{"formula": "K₃SmF₆", "sg": "P2₁/c", "xc": "r2SCAN", "first-neighbor distance r(Sm–F) [angstrom]": 2.23, "first-neighbor distance r(K–F) [angstrom]": 2.56}
{"formula": "iron(III) phosphate (FePO₄)", "sg": "P2₁/c", "xc": "r²SCAN+U", "first-neighbor distance r(P–O) [angstrom]": 1.53, "first-neighbor distance r(Fe–O) [angstrom]": 1.86}
{"formula": "C14 Laves phase EuMg₂", "xc": "r2SCAN", "first-neighbor distance r(Mg–Mg) [angstrom]": 3.13, "first-neighbor distance r(Eu–Mg) [angstrom]": 3.64}
{"formula": "Mg₁₄CrCu", "sg": "Amm2", "xc": "r2SCAN", "first-neighbor distance r(Mg–Cu) [angstrom]": 2.92, "first-neighbor distance r(Mg–Cr) [angstrom]": 2.94, "first-neighbor distance r(Mg–Mg) [angstrom]": 3.01}
{"formula": "Cs4Pa3Si4O17", "sg": "C2/m", "xc": "r2SCAN", "first-neighbor distance r(Si–O) [angstrom]": 1.62, "first-neighbor distance r(Pa–O) [angstrom]": 2.10, "first-neighbor distance r(Cs–O) [angstrom]": 3.02}
{"formula": "CaMnTi(PO₄)₃", "sg": "Cc", "xc": "r²SCAN+U", "first-neighbor distance r(P–O) [angstrom]": 1.50, "first-neighbor distance r(Mn–O) [angstrom]": 1.85, "first-neighbor distance r(Ti–O) [angstrom]": 1.89, "first-neighbor distance r(Ca–O) [angstrom]": 2.34}
{"formula": "Sc6Cu5", "sg": "Immm", "xc": "r2SCAN", "first-neighbor distance r(Sc–Cu) [angstrom]": 2.71}
{"formula": "ScHfRu₂", "sg": "Fm3̄m", "xc": "r2SCAN", "first-neighbor distance r(Hf–Ru) [angstrom]": 2.78, "first-neighbor distance r(Sc–Ru) [angstrom]": 2.78}
{"formula": "TbErW₂N₆", "sg": "C2/c", "xc": "r2SCAN", "first-neighbor distance r(W–N) [angstrom]": 1.78, "first-neighbor distance r(Er–N) [angstrom]": 2.26, "first-neighbor distance r(Tb–N) [angstrom]": 2.35}
{"formula": "SnGe2Te3", "sg": "Immm", "xc": "r²SCAN+rVV10", "first-neighbor distance r(Ge–Te) [angstrom]": 2.96, "first-neighbor distance r(Sn–Te) [angstrom]": 3.04}
{"formula": "YSc₂PdO", "sg": "P4/mmm", "xc": "r2SCAN", "first-neighbor distance r(Sc–O) [angstrom]": 2.16, "first-neighbor distance r(Y–O) [angstrom]": 2.38, "first-neighbor distance r(Y–Pd) [angstrom]": 3.05}
{"formula": "Ca₂MnPt₃Ge₄", "sg": "P4̄m2", "xc": "r2SCAN", "first-neighbor distance r(Pt–Ge) [angstrom]": 2.49, "first-neighbor distance r(Mn–Ge) [angstrom]": 2.55, "first-neighbor distance r(Ca–Ge) [angstrom]": 3.23}